First-principles data

At the LAK ΔSCF on r2SCAN geometries level, an O atom (neighbours Zn at 1.79 Å (which has 3 O), Zn at 1.91 Å (4 O), Zn at 1.91 Å (4 O); 3.02 Å from the defect) at an O vacancy (charge 0; the missing O was bonded to 1 Ga and 2 Zn; nearest metals Ga at 1.5 Å, Zn at 1.5 Å, Zn at 2.2 Å, Zn at 3.2 Å and Zn at 3.6 Å) in amorphous ternary oxide containing gallium and zinc in a mole ratio of 1 to 5 (remark: not checked against measurements; a learned potential made the glass) shows a core-level O 1s binding-energy shift (relative to its element's mean in the defect-free film) of -0.48 eV.
According to HSE06 ΔSCF on r2SCAN geometries, a nearest-neighbor N<sub>O</sub>–W<sub>Hf</sub> pair in ordered Hf<sub>0.5</sub>Zr<sub>0.5</sub>O<sub>2</sub> [Pc] (polar orthorhombic phase, Hf and Zr in alternate (001) planes, charge +3, on the O site with 2 Hf at 2.04 to 2.13 Å and 1 Zr at 2.17 Å, atom: O with 1 N at 1.47 Å, 1 Hf at 2.20 Å, 1 W at 2.22 Å and 1 Zr at 2.41 Å, 1.5 Å from the defect) (remark: such values missed their lab check) has a core-level O 1s binding-energy shift (relative to the same site in the perfect crystal) of 3.13 eV and a core-level O 1s binding-energy shift (relative to the mean over O's sites in the perfect crystal) of 2.89 eV.
According to r2SCAN ΔSCF, a hydroxyl's O at interstitial H (charge +1) in amorphous ternary oxide containing indium and zinc in a mole ratio of 2 to 1 (remark: a learned potential made the glass; without the cell's charged background, about 0.2 eV higher per unit of positive charge; some sites aren't minima in HSE06; some sites include a lasting rearrangement of the glass) has a core-level O 1s binding-energy shift (relative to its element's mean in the defect-free film, mean over the 3 sites where it's bonded to 1 In and 1 Zn) of 1.38 eV and a core-level O 1s binding-energy shift (relative to its element's mean in the defect-free film, mean over the 4 sites where it's bonded to 1 In and 2 Zn) of 1.70 eV.
According to r2SCAN ΔSCF on r2SCAN+rVV10 geometries, an O atom (in C5H15N2O3Sn; bonded to 2 O) of the adsorbed product of the step O-SnMe(NMe2)2* + O3 → O-Sn(NMe2)2(OOOMe)* (earlier: SnMe(NMe2)3 binds at O-H and loses NMe2 as HNMe2) on hydroxylated α-cristobalite SiO<sub>2</sub>(101) (single silanols, 4.9 OH/nm²) (surface coverage 0.61 nm⁻²) (remark: not checked against measurements; the product may have lower forms; less sure, as electrons probably drifted into a level that the hole pulls down) has a core-level O 1s binding-energy shift (relative to O bonded to 2 O in gaseous O3) of -6.69 eV and a final-state (screening) part of the O 1s shift (relative to O bonded to 2 O in gaseous O3) of -2.30 eV.
At the r2SCAN ΔSCF level, an O atom (neighbours Ga at 1.92 Å (which has 4 O), Zn at 1.99 Å (4 O), Zn at 2.00 Å (4 O), Zn at 2.01 Å (4 O)) in amorphous Ga-Zn oxide (Ga:Zn = 1:2) (defect-free, quenched sample 7) (remark: not checked against measurements; a learned potential made the glass) shows a core-level O 1s binding-energy shift (relative to its element's mean in the defect-free film) of 0.19 eV.
According to PBEsol ΔSCF on HSE06 geometries, an O atom (bonded to 1 H at 1.01 Å, 1 Zn at 1.99 Å and 2 Hf at 2.13 to 2.66 Å; bonded to the added H; 0.4 Å into the amorphous HfO2 from the interface) at a Zn vacancy with added H (charge -1; 1.4 Å into the amorphous InGaZn4O7 from the interface) in a stack of HfO<sub>2</sub> on InGaZn<sub>4</sub>O<sub>7</sub> (both amorphous) (remark: atoms' shifts narrowly missed their lab check; one small model of the interface; includes a wider rearrangement of the stack; the passivant doesn't stay bonded at the defect) has a core-level O 1s binding-energy shift (relative to the mean line inside the amorphous HfO2 without the defect) of 1.09 eV, an initial-state part of the O 1s shift (relative to the mean line inside the amorphous HfO2 without the defect) of 0.66 eV and a final-state (screening) part of the O 1s shift (relative to the mean line inside the amorphous HfO2 without the defect) of 0.43 eV.
At the r2SCAN ΔSCF level, an O atom (neighbours Zn at 1.97 Å (which has 3 O), Ga at 1.97 Å (5 O), Zn at 2.03 Å (4 O), In at 2.19 Å (6 O); 2.66 Å from the defect) at an O vacancy with one H 3.4 Å away (charge -1; as H on metal; the missing O was bonded to 1 Ga and 2 Zn; the metals nearest to the vacant site are Zn at 1.6 Å, Zn at 1.7 Å, Zn at 2.1 Å, Zn at 2.2 Å and Zn at 3.3 Å) in amorphous multicomponent oxide with In, Ga and Zn cations in a mole ratio of 1:1:4 (remark: not checked against measurements; a learned potential made the glass; it may ionize in a larger cell; metals trap two of the electrons, and in HSE06 such forms are almost never as stable as charge +1; includes a lasting rearrangement of the glass; without the cell's charged background, about 0.2 eV higher per unit of positive charge) shows a core-level O 1s binding-energy shift (relative to its element's mean in the defect-free film) of -0.18 eV.
At the r2SCAN ΔSCF level, a nearest-neighbor Ge<sub>La</sub>–Ge<sub>La</sub> pair in hexagonal La<sub>2</sub>O<sub>3</sub> [P-3m1] (charge 0, atom: O with 2 Ge at 1.82 to 2.07 Å and 2 La at 2.63 Å, 1.8 Å from the defect) (remark: such values missed their lab check) shows a core-level O 1s binding-energy shift (relative to the same site in the perfect crystal) of 1.29 eV, a core-level O 1s binding-energy shift (relative to the mean over O's sites in the perfect crystal) of 1.42 eV, an initial-state part of the O 1s shift (relative to the same site in the perfect crystal) of 1.13 eV and a final-state (screening) part of the O 1s shift (relative to the same site in the perfect crystal) of 0.16 eV.
According to LAK ΔSCF on r2SCAN geometries, an O atom (of a hydroxyl; neighbours Ga at 1.94 Å (which has 3 O), Zn at 2.10 Å (4 O), Zn at 2.12 Å (4 O); H at 0.971 Å; 0.97 Å from the defect) at interstitial H (charge -1; as a hydroxyl; nearest metals Ga at 2.4 Å, Zn at 2.5 Å, Ga at 2.7 Å, Zn at 2.8 Å and Ga at 2.9 Å) in amorphous ternary oxide containing gallium and zinc in a mole ratio of 2 to 1 (remark: a learned potential made the glass; metals trap two of the electrons; includes a lasting rearrangement of the glass; without the cell's charged background, about 0.2 eV higher per unit of positive charge) has a core-level O 1s binding-energy shift (relative to its element's mean in the defect-free film) of 1.38 eV.
According to r2SCAN ΔSCF, a nearest-neighbor La<sub>Al</sub>–O<sub>i</sub> pair in alpha-Al<sub>2</sub>O<sub>3</sub> (charge 0, atom: O with 1 O at 1.44 Å, 2 Al at 1.83 to 1.97 Å and 1 La at 2.51 Å, bonded to the defect's own O) (remark: such values missed their lab check) has a core-level O 1s binding-energy shift (relative to the perfect crystal) of 1.47 eV, an initial-state part of the O 1s shift (relative to the perfect crystal) of 1.77 eV and a final-state (screening) part of the O 1s shift (relative to the perfect crystal) of -0.30 eV.
At the LAK ΔSCF on r2SCAN geometries level, an O atom (neighbours In at 2.03 Å (which has 5 O), In at 2.08 Å (3 O), In at 2.09 Å (5 O); 2.55 Å from the defect) at an O vacancy (charge 0; the missing O was bonded to 3 In; nearest metals In at 1.5 Å, In at 2.2 Å, In at 2.6 Å, In at 3.5 Å and Zn at 3.5 Å) in amorphous In-Ga-Zn oxide (In:Ga:Zn = 5:1:6) (remark: not checked against measurements; a learned potential made the glass; includes a lasting rearrangement of the glass) shows a core-level O 1s binding-energy shift (relative to its element's mean in the defect-free film) of -0.33 eV.
According to r2SCAN ΔSCF, a nearest-neighbor H<sub>i</sub>–H<sub>i</sub> pair in rhombohedral LaAlO<sub>3</sub> [R-3c] (charge +2, atom: O with 1 H at 0.98 Å, 2 Al at 1.96 to 2.03 Å and 4 La at 2.59 to 3.03 Å, 1.0 Å from the defect) (remark: such values missed their lab check) has a core-level O 1s binding-energy shift (relative to the perfect crystal) of 2.63 eV, an initial-state part of the O 1s shift (relative to the perfect crystal) of 2.06 eV and a final-state (screening) part of the O 1s shift (relative to the perfect crystal) of 0.57 eV.
At the r2SCAN ΔSCF on r2SCAN+rVV10 geometries level, an O atom (bonded to C, and to 3 Mo of the surface) of intact adsorbed 2,2,6,6-tetramethyl-3,5-heptanedione (enol) on bare Mo(110) (coverage 0.65 per nm²) (remark: not checked against measurements) shows a core-level O 1s binding-energy shift (relative to O bonded to C in gaseous Hthd, after adding the adsorbate-free surface's work function) of -0.80 eV, an initial-state part of the O 1s shift (relative to O bonded to C in gaseous Hthd, after adding the adsorbate-free surface's work function) of 2.30 eV and a final-state (screening) part of the O 1s shift (relative to O bonded to C in gaseous Hthd, after adding the adsorbate-free surface's work function) of -3.10 eV.
At the LAK ΔSCF on r2SCAN geometries level, an O atom (neighbours In at 2.07 Å (which has 6 O), In at 2.14 Å (6 O), In at 2.15 Å (5 O), In at 2.61 Å (7 O); 2.58 Å from the defect) at interstitial H (charge -1; as H on metal; nearest metals In at 1.9 Å, In at 1.9 Å, In at 2.4 Å, In at 3.1 Å and In at 3.2 Å) in amorphous ternary oxide containing indium and gallium in a mole ratio of 3 to 1 (remark: not checked against measurements; a learned potential made the glass; usually not the lowest form at this charge; without the cell's charged background, about 0.2 eV higher per unit of positive charge) shows a core-level O 1s binding-energy shift (relative to its element's mean in the defect-free film) of -0.70 eV.
According to r2SCAN ΔSCF on r2SCAN+rVV10 geometries, an O atom (bonded to N) of intact adsorbed N2O on clean anatase TiO<sub>2</sub>(101) (surface coverage 0.86 nm⁻²) (remark: not checked against measurements; less sure, as electrons probably drifted into a level that the hole pulls down) has a core-level O 1s binding-energy shift (relative to O bonded to N in gaseous N2O) of -1.00 eV and a final-state (screening) part of the O 1s shift (relative to O bonded to N in gaseous N2O) of -1.80 eV.
At the r2SCAN ΔSCF level, an O atom (neighbours Ga at 1.89 Å (which has 4 O), Zn at 1.97 Å (4 O), Zn at 2.01 Å (4 O), In at 2.25 Å (6 O); 3.89 Å from the defect) at an O vacancy (charge +2; the missing O was bonded to 1 In, 1 Ga and 1 Zn; nearest metals Zn at 2.7 Å, Zn at 2.7 Å, Ga at 2.8 Å, In at 3.1 Å and Ga at 3.6 Å) in amorphous multicomponent oxide with In, Ga and Zn cations in a mole ratio of 2:1:2 (remark: not checked against measurements; a learned potential made the glass; includes a lasting rearrangement of the glass; without the cell's charged background, about 0.2 eV higher per unit of positive charge) shows a core-level O 1s binding-energy shift (relative to its element's mean in the defect-free film) of 0.69 eV.